Simulation summary

gaseous WCl4(NH2)⁻ (triplet, anion of: amidotetrachlorotungsten) was studied in ωB97X-D3(BJ), where its zero-point energy equals 0.848 eV, its lowest harmonic wavenumber equals 80 cm-1 and its highest harmonic wavenumber equals 3675 cm-1. Cl occupying the oxygen site in amorphous 2:1:1 In-Ga-Zn oxide (O site originally coordinated by three In at 2.02, 2.06 and 2.12 Å, Fermi level at the CBM, relative to ½Cl2 and ½O2) was studied in r2SCAN meta-GGA (remark: a learned potential made the glass; not checked against measurements; one site in one model; the ion has left its site, so it's more like an interstitial near a neutral vacancy; in a larger cell the conduction band may take its electrons), where its formation energy (charge -1) equals 2.74 eV. the reaction SiHI* → SiI* + H* on Si-terminated NbSi2(10-12) was studied in r²SCAN+rVV10//rev-vdW-DF2 (remark: not checked against measurements; a pose with a barely broken bond is lower), where its reaction energy (each species adsorbed separately) equals -0.53 eV. Within DFT (PBEsol), a Re_Mo-V_Mo pair in bcc molybdenum (at the global minimum of its migration energy profile) (remark: a rival form or path lies close; this method missed its lab check) is found to have a relaxation volume of -6.6 Å³. Within r²SCAN+rVV10, a free-standing (100) slab of monoclinic (P21/c) HfO2 with 6 cation layers (27 Å² surface cell with 2 O chemisorbed on each side of the slab in a peroxide configuration) (remark: not checked against measurements) is found to have a surface energy (mean of both faces, relative to the crystal and free O2 at 0 K) of 2.44 J/m2, an energy relative to the bulk monoclinic (P21/c) phase and free O2 at 0 K of 690.1 meV per cation, an energy change from the bare film (per O added as a peroxide, taking up O2, negative if favorable) of 0.201 eV, a magnitude of the difference between its faces' vacuum levels of 0.01 eV and a change in ionisation energy from the bare film (from the bulk band edge, mean of both faces) of 1.41 eV. Within r2SCAN meta-GGA, an O atom (bonded to 2 In and 1 Zn; to 2 In, 1 Ga and 1 Zn without the defect; 2.57 Å from the defect) at an O vacancy holding one H (charge +1; as H on metal; the missing O was bonded to 1 In, 1 Ga and 2 Zn; nearest metals Ga at 1.9 Å, Zn at 2.3 Å, Zn at 2.4 Å, In at 2.5 Å and Zn at 3.2 Å) in InGaZnO4 in the amorphous phase (remark: not checked against measurements; a learned potential made the glass; without the cell's charged background, about 0.2 eV higher per unit of positive charge; with the core hole its sign may differ) is found to have an initial-state O 1s binding-energy shift (relative to its element's mean in the defect-free film) of -0.08 eV and an initial-state O 1s binding-energy shift (relative to the same atom without the defect) of -0.04 eV. Within rev-vdW-DF2, cleavage of Al(CH3)Br2* into AlBr2* and CH3* on γ-TiAl(110) terminated by Al (remark: this method puts whole depositions too far uphill) is found to have a reaction energy (each species adsorbed separately) of 0.26 eV. gaseous GeH3Cl⁺ (doublet, cation of: chlorogermane) was studied in ωB97X-D3(BJ), where its zero-point energy equals 0.605 eV, its lowest harmonic wavenumber equals 312 cm-1 and its highest harmonic wavenumber equals 2309 cm-1. Within PBEsol (partly with r²SCAN force constants) + T-matrix and Boltzmann transport, Be on Ga's site in wurtzite GaN [P63mc] (charge -1, no free-carrier scattering, 1e20 defects/cm³, averaged over directions) (remark: the same calculation in r2SCAN missed its lab check on dopants that give free carriers) is found to have a lattice thermal conductivity at 300 K (with only the defect's mass change) of 156 W/(m K). A Mo atom (in C8H19MoN2; bonded to H and 2 N, and to O of the surface) of the adsorbed product of the step O-Mo(NtBu)2(NMe2)* → O-MoH(NtBu)2* + MeN=CH2 (earlier: Mo(NtBu)2(NMe2)2 binds at O-H and loses NMe2 as HNMe2) on α-cristobalite SiO2 (101) with silanol number α_OH = 4.9 nm⁻² (single silanols) (surface concentration Γ = 0.61 nm⁻²) was studied in PBEsol ΔSCF on r²SCAN+rVV10 geometries (remark: not checked against measurements; the product may have lower forms; less sure for a transition metal in a compound), where its core-level Mo 3d5/2 binding-energy shift (relative to Mo bonded to 4 N in gaseous Mo(NtBu)2(NMe2)2) equals 0.75 eV. Within HSE06 hybrid DFT, a vacancy of O next to a vacancy of O in rutile GeO2 [P42/mnm] (in its lowest form at each charge) (remark: the supercell may bias an open shell's anisotropy; not checked against measurements) is found to have a slope of the formation energy with tensile biaxial strain in the (001) plane (charge +1, Fermi level at the valence band top) of -250 meV/% and a slope of the formation energy with tensile strain under uniaxial stress along [100] (charge +1, Fermi level at the valence band top) of -69 meV/%. A surface O atom (bonded to H and 2 La, and to Hf of the adsorbate; donating an H bond to O; 0.1 Å above the adsorbate-free surface's top heavy atom; one of 2 alike) beside the adsorbed product of the step O-H* + HfCl4 → O-HfCl3* + HCl on hydroxylated hexagonal La2O3(0001) (10.0 OH/nm²) (surface concentration Γ = 0.83 nm⁻²) was studied in r²SCAN on r²SCAN+rVV10 geometries (remark: one of several forms of this termination; the surface is metastable, as it has a lower form; the product may have lower forms; a little less sure, as it converged slowly), where its Bader charge of O (with the core hole, counting its charge) equals -0.84 e.